Computed values

Crystal	Space group	Case	Method	Result	experiment
PtAcSi	No. 194	-	r2SCAN meta-GGA	crystal density 10.40 g/cm^3; cohesive energy per atom 5.79 eV atom⁻¹; electronic DOS g(E_F) 0.761 per eV per atom	-
Cd2Sb2O7	No. 227	-	r2SCAN meta-GGA	crystal density 7.06 g/cm^3; ΔE vs. competing phases -56 meV/atom; cohesive energy per atom 4.01 eV atom⁻¹	-
ScTlSe2	No. 164	-	r2SCAN+rVV10	crystal density 6.51 g/cm^3; ΔE vs. competing phases 26 meV/atom; cohesive energy per atom 4.42 eV atom⁻¹	-
Sn4Ni4Th4H	No. 160	without spin polarization	r2SCAN meta-GGA	crystal density 9.53 g/cm^3; cohesive energy per atom 5.09 eV atom⁻¹; electronic DOS g(E_F) 0.449 per eV per atom	-
NdNiRuAsP	P4/nmm	-	r2SCAN meta-GGA	crystal density 8.30 g/cm^3; ΔE vs. competing phases 100 meV/atom; electronic DOS g(E_F) 0.51 per eV per atom	-
BeNa2O2	No. 14	-	r2SCAN meta-GGA	crystal density 2.48 g/cm^3; ΔE vs. competing phases -12 meV/atom; cohesive energy per atom 4.40 eV atom⁻¹	-
Al4Ga4Cr4Er	No. 139	-	r2SCAN meta-GGA	crystal density 6.13 g/cm^3; ΔE vs. competing phases 32 meV/atom; electronic DOS g(E_F) 0.26 per eV per atom	-
TaSeS	No. 156	-	r2SCAN+D4	crystal density 7.58 g/cm^3; electronic DOS g(E_F) 0.51 per eV per atom	-
Sn2Cs2Se3	No. 199	-	r2SCAN+rVV10	crystal density 3.95 g/cm^3; ΔE vs. competing phases 103 meV/atom; cohesive energy per atom 3.24 eV atom⁻¹	-
Ir2ScEr	No. 225	-	r2SCAN meta-GGA	crystal density 13.84 g/cm^3; ΔE vs. competing phases 38 meV/atom; electronic DOS g(E_F) 0.31 per eV per atom	-
Tl2BiCu3Se4	P21/m	-	r2SCAN+rVV10	crystal density 7.98 g/cm^3; ΔE vs. competing phases 50 meV/atom; cohesive energy per atom 3.35 eV atom⁻¹	-
SnRhNb	No. 216	-	r2SCAN+rVV10	crystal density 8.99 g/cm^3; ΔE vs. competing phases -148 meV/atom; cohesive energy per atom 5.94 eV atom⁻¹	density = 9.06 g/cm³ (AgAsMg type, powder, X-ray density)
Ga4CoDySi	No. 123	-	r2SCAN meta-GGA	crystal density 7.54 g/cm^3; ΔE vs. competing phases 109 meV/atom; electronic DOS g(E_F) 0.39 per eV per atom	-
MgLiCl3	No. 12	-	r2SCAN+rVV10	crystal density 2.18 g/cm^3; ΔE vs. competing phases 20 meV/atom; cohesive energy per atom 3.64 eV atom⁻¹	-
AlCuIr2	No. 225	-	r2SCAN meta-GGA	crystal density 14.98 g/cm^3; cohesive energy per atom 5.85 eV atom⁻¹; electronic DOS g(E_F) 0.966 per eV per atom	-
PbPd2Y2Dy3	No. 121	-	r2SCAN meta-GGA	crystal density 8.69 g/cm^3; ΔE vs. competing phases 31 meV/atom; electronic DOS g(E_F) 0.87 per eV per atom	-
PbAu2U	No. 139	-	r2SCAN meta-GGA	crystal density 15.00 g/cm^3; ΔE vs. competing phases -3 meV/atom; cohesive energy per atom 4.15 eV atom⁻¹; electronic DOS g(E_F) 0.42 per eV per atom	-
Al4GeAs2I2	No. 119	-	r2SCAN+rVV10	crystal density 3.89 g/cm^3; ΔE vs. competing phases 87 meV/atom; cohesive energy per atom 3.52 eV atom⁻¹	-
RbBF4	No. 137	-	r2SCAN meta-GGA	crystal density 3.03 g/cm^3; cohesive energy per atom 4.99 eV atom⁻¹	-
Ti3Sr4GeO12	No. 229	-	rev-vdW-DF2	crystal density 5.35 g/cm^3	-
ZnLuRbTe3	No. 63	-	r2SCAN+rVV10	crystal density 5.96 g/cm^3; ΔE vs. competing phases -7 meV/atom; cohesive energy per atom 3.66 eV atom⁻¹	-
AcGaO3	No. 167	-	r2SCAN meta-GGA	crystal density 9.30 g/cm^3; cohesive energy per atom 5.94 eV atom⁻¹	-
zinc-blende GaAs	No. 216	-	r2SCAN+rVV10	crystal density 5.34 g/cm^3; ΔE vs. competing phases -441 meV/atom; cohesive energy per atom 3.49 eV atom⁻¹	density = 5.32 g/cm³ (cubic, 298 K), cohesive energy = 146 kcal/mol
NiYC2	No. 38	-	r2SCAN meta-GGA	crystal density 5.88 g/cm^3; cohesive energy per atom 6.44 eV atom⁻¹; electronic DOS g(E_F) 0.269 per eV per atom	-
TaLi3S4	No. 121	-	r2SCAN+rVV10	crystal density 3.29 g/cm^3; ΔE vs. competing phases 116 meV/atom; cohesive energy per atom 4.47 eV atom⁻¹	-
L10 AgSbTe2	-	-	r2SCAN+rVV10	crystal density 7.26 g/cm^3; ΔE vs. competing phases 67 meV/atom; cohesive energy per atom 2.79 eV atom⁻¹; electronic DOS g(E_F) 0.35 per eV per atom	AgSbTe2 (Fm-3m): density = 7.12 g/cm³ (composition may be Ag19Sb29Te52)
CaGeO3 perovskite	No. 62	-	r2SCAN meta-GGA	crystal density 5.15 g/cm^3; ΔE vs. competing phases 65 meV/atom; cohesive energy per atom 5.37 eV atom⁻¹	density = 5.17 g/cm³ (perovskite)
Ru3DyB2	No. 191	-	r2SCAN meta-GGA	crystal density 10.35 g/cm^3; ΔE vs. competing phases 1 meV/atom; electronic DOS g(E_F) 0.60 per eV per atom	-
NbSe2Br2	P-1	-	r2SCAN+rVV10	crystal density 5.23 g/cm^3; ΔE vs. competing phases -17 meV/atom; cohesive energy per atom 3.93 eV atom⁻¹	-
SnIn2Na2O6	No. 12	-	r2SCAN+rVV10	crystal density 5.59 g/cm^3; ΔE vs. competing phases 48 meV/atom; cohesive energy per atom 4.46 eV atom⁻¹	-
YZn2	Imma	-	DFT (PBEsol)	crystal density 6.36 g/cm^3; electronic DOS g(E_F) 0.64 per eV per atom	-
CsDyS2O8	No. 164	-	r2SCAN meta-GGA	crystal density 3.65 g/cm^3; ΔE vs. competing phases -25 meV/atom	-